Calculated properties

Q: What does ωB97X-D3(BJ) give for the transition state of the gas-phase protolysis AlH(CH3)2 + (CH3)3CNH2 → AlH((CH3)3CNH)(CH3) + CH4 (singlet path)?
A: The H-C distance (forming bond) is 1.42 angstrom and the Mayer bond order of the incipient H···C bond is 0.46.